C6H8O4Zn in P2/c, monoclinic; r2SCAN+rVV10; bulk modulus B 22 GPa
Ba2Mn2As2O in C2/m, monoclinic; r2SCAN meta-GGA; bulk modulus B 54 GPa
Nb3P in I-4; r2SCAN meta-GGA; bulk modulus B 205 GPa
InVF6 in P-31c; r2SCAN+U; bulk modulus B 40 GPa